{"compound": "rhombohedral MgHPO₃·6H₂O", "space_group": "#146", "method": "r2SCAN+rVV10 shifted to the HSE06 gap", "lowest photon energy with direct absorption coefficient α_dir ≥ 1 μm⁻¹ [eV]": 8.17, "calculated excess of the optical onset over the energy gap [eV]": 0.62, "lowest photon energy with direct absorption coefficient α_dir ≥ 10 μm⁻¹ [eV]": 8.55, "absorption coefficient at 589 nm from direct transitions [per μm]": 0.00, "ideal solar conversion efficiency of a 0.5 micron thick PV cell without phonon-assisted absorption [%]": 0.0}
{"compound": "LiPO3", "space_group": "P21/c", "method": "r2SCAN shifted to the HSE06 gap", "lowest photon energy with direct absorption coefficient α_dir ≥ 1 μm⁻¹ [eV]": 8.44, "calculated excess of the optical onset over the energy gap [eV]": 0.80, "lowest photon energy with direct absorption coefficient α_dir ≥ 10 μm⁻¹ [eV]": 9.39, "absorption coefficient at 589 nm from direct transitions [per μm]": 0.00, "ideal solar conversion efficiency of a 0.5 micron thick PV cell without phonon-assisted absorption [%]": 0.0}
{"compound": "Cs3Ca2CdF9", "space_group": "P-3m1", "method": "r2SCAN shifted to the HSE06 gap", "lowest photon energy with direct absorption coefficient α_dir ≥ 1 μm⁻¹ [eV]": 8.24, "calculated excess of the optical onset over the energy gap [eV]": 0.41, "lowest photon energy with direct absorption coefficient α_dir ≥ 10 μm⁻¹ [eV]": 8.64, "absorption coefficient at 589 nm from direct transitions [per μm]": 0.00, "ideal solar conversion efficiency of a 0.5 micron thick PV cell without phonon-assisted absorption [%]": 0.0}
{"compound": "tetragonal lanthanum oxytelluride", "space_group": "#139", "method": "r2SCAN shifted to the HSE06 gap + spin-orbit coupling", "lowest photon energy with direct absorption coefficient α_dir ≥ 1 μm⁻¹ [eV]": 2.81, "calculated excess of the optical onset over the energy gap [eV]": 0.22, "lowest photon energy with direct absorption coefficient α_dir ≥ 10 μm⁻¹ [eV]": 3.18, "absorption coefficient at 589 nm from direct transitions [per μm]": 0.00, "ideal solar conversion efficiency of a 0.5 micron thick PV cell without phonon-assisted absorption [%]": 6.1}
{"compound": "Mg4VO5", "space_group": "I4/m", "method": "r2SCAN+U shifted to the HSE06 gap", "lowest photon energy with direct absorption coefficient α_dir ≥ 1 μm⁻¹ [eV]": 4.80, "calculated excess of the optical onset over the energy gap [eV]": 1.55, "lowest photon energy with direct absorption coefficient α_dir ≥ 10 μm⁻¹ [eV]": 5.09, "absorption coefficient at 589 nm from direct transitions [per μm]": 0.00, "ideal solar conversion efficiency of a 0.5 micron thick PV cell without phonon-assisted absorption [%]": 0.1}
{"compound": "C15H16O4", "space_group": "P21", "method": "r2SCAN+rVV10 shifted to the HSE06 gap", "lowest photon energy with direct absorption coefficient α_dir ≥ 1 μm⁻¹ [eV]": 4.23, "calculated excess of the optical onset over the energy gap [eV]": 0.01, "lowest photon energy with direct absorption coefficient α_dir ≥ 10 μm⁻¹ [eV]": 5.37, "absorption coefficient at 589 nm from direct transitions [per μm]": 0.00, "ideal solar conversion efficiency of a 0.5 micron thick PV cell without phonon-assisted absorption [%]": 0.0}
{"compound": "monoclinic FFeO₄Se", "space_group": "#15", "method": "r2SCAN+U shifted to the HSE06 gap", "lowest photon energy with direct absorption coefficient α_dir ≥ 1 μm⁻¹ [eV]": 4.17, "calculated excess of the optical onset over the energy gap [eV]": 0.22, "lowest photon energy with direct absorption coefficient α_dir ≥ 10 μm⁻¹ [eV]": 4.34, "absorption coefficient at 589 nm from direct transitions [per μm]": 0.00, "ideal solar conversion efficiency of a 0.5 micron thick PV cell without phonon-assisted absorption [%]": 0.0}
{"compound": "trigonal Cl₆Mg₂Pb", "space_group": "#162", "method": "r2SCAN shifted to the HSE06 gap + spin-orbit coupling", "lowest photon energy with direct absorption coefficient α_dir ≥ 1 μm⁻¹ [eV]": 4.20, "calculated excess of the optical onset over the energy gap [eV]": 0.00, "lowest photon energy with direct absorption coefficient α_dir ≥ 10 μm⁻¹ [eV]": 4.39, "absorption coefficient at 589 nm from direct transitions [per μm]": 0.00, "ideal solar conversion efficiency of a 0.5 micron thick PV cell without phonon-assisted absorption [%]": 0.0}
{"compound": "triclinic C₂₁H₁₆ClNO", "space_group": "#2", "method": "r2SCAN+rVV10 shifted to the HSE06 gap", "lowest photon energy with direct absorption coefficient α_dir ≥ 1 μm⁻¹ [eV]": 3.27, "calculated excess of the optical onset over the energy gap [eV]": 0.05, "lowest photon energy with direct absorption coefficient α_dir ≥ 10 μm⁻¹ [eV]": 3.30, "absorption coefficient at 589 nm from direct transitions [per μm]": 0.00, "ideal solar conversion efficiency of a 0.5 micron thick PV cell without phonon-assisted absorption [%]": 2.0}
{"compound": "triclinic Ba₃Bi₂O₆", "space_group": "#2", "method": "r2SCAN shifted to the HSE06 gap", "lowest photon energy with direct absorption coefficient α_dir ≥ 1 μm⁻¹ [eV]": 4.16, "calculated excess of the optical onset over the energy gap [eV]": 0.11, "lowest photon energy with direct absorption coefficient α_dir ≥ 10 μm⁻¹ [eV]": 4.41, "absorption coefficient at 589 nm from direct transitions [per μm]": 0.00, "ideal solar conversion efficiency of a 0.5 micron thick PV cell without phonon-assisted absorption [%]": 0.0}
{"compound": "Na3PrPm2S6", "space_group": "C2/m", "method": "r2SCAN shifted to the HSE06 gap", "remark": "4f levels left out", "lowest photon energy with direct absorption coefficient α_dir ≥ 1 μm⁻¹ [eV]": 3.69, "calculated excess of the optical onset over the energy gap [eV]": 0.61, "lowest photon energy with direct absorption coefficient α_dir ≥ 10 μm⁻¹ [eV]": 3.75, "absorption coefficient at 589 nm from direct transitions [per μm]": 0.00, "ideal solar conversion efficiency of a 0.5 micron thick PV cell without phonon-assisted absorption [%]": 0.5}
{"compound": "AcCrO4F", "space_group": "C2/m", "method": "r2SCAN shifted to the HSE06 gap", "lowest photon energy with direct absorption coefficient α_dir ≥ 1 μm⁻¹ [eV]": 4.26, "calculated excess of the optical onset over the energy gap [eV]": 0.18, "lowest photon energy with direct absorption coefficient α_dir ≥ 10 μm⁻¹ [eV]": 4.39, "absorption coefficient at 589 nm from direct transitions [per μm]": 0.00, "ideal solar conversion efficiency of a 0.5 micron thick PV cell without phonon-assisted absorption [%]": 0.0}
{"compound": "triclinic C₉H₁₈Cu₂N₇", "space_group": "#2", "method": "r2SCAN+rVV10 shifted to the HSE06 gap", "lowest photon energy with direct absorption coefficient α_dir ≥ 1 μm⁻¹ [eV]": 3.62, "calculated excess of the optical onset over the energy gap [eV]": 0.06, "lowest photon energy with direct absorption coefficient α_dir ≥ 10 μm⁻¹ [eV]": 5.73, "absorption coefficient at 589 nm from direct transitions [per μm]": 0.00, "ideal solar conversion efficiency of a 0.5 micron thick PV cell without phonon-assisted absorption [%]": 0.6}
{"compound": "rhombohedral Br₂H₂Th", "space_group": "#166", "method": "r2SCAN+rVV10 shifted to the HSE06 gap", "lowest photon energy with direct absorption coefficient α_dir ≥ 1 μm⁻¹ [eV]": 4.22, "calculated excess of the optical onset over the energy gap [eV]": 0.51, "lowest photon energy with direct absorption coefficient α_dir ≥ 10 μm⁻¹ [eV]": 4.33, "absorption coefficient at 589 nm from direct transitions [per μm]": 0.00, "ideal solar conversion efficiency of a 0.5 micron thick PV cell without phonon-assisted absorption [%]": 0.0}
{"compound": "monoclinic HMnO₃P", "space_group": "#14", "method": "r2SCAN+U shifted to the HSE06 gap", "lowest photon energy with direct absorption coefficient α_dir ≥ 1 μm⁻¹ [eV]": 5.84, "calculated excess of the optical onset over the energy gap [eV]": 0.13, "lowest photon energy with direct absorption coefficient α_dir ≥ 10 μm⁻¹ [eV]": 7.27, "absorption coefficient at 589 nm from direct transitions [per μm]": 0.00, "ideal solar conversion efficiency of a 0.5 micron thick PV cell without phonon-assisted absorption [%]": 0.0}
{"compound": "monoclinic Cl₄CsNiRb", "space_group": "#11", "method": "r2SCAN+U+rVV10 shifted to the HSE06 gap", "lowest photon energy with direct absorption coefficient α_dir ≥ 1 μm⁻¹ [eV]": 4.09, "calculated excess of the optical onset over the energy gap [eV]": 0.18, "lowest photon energy with direct absorption coefficient α_dir ≥ 10 μm⁻¹ [eV]": 4.79, "absorption coefficient at 589 nm from direct transitions [per μm]": 0.00, "ideal solar conversion efficiency of a 0.5 micron thick PV cell without phonon-assisted absorption [%]": 0.0}